Calculated properties

crystal; theory; largest local d moment surviving at long times in the paramagnet [Bohr magnetons]; maximum instantaneous local moment of a d shell [Bohr magnetons]
L12 TiPt3; PBEsol+DMFT; 0.109; 1.555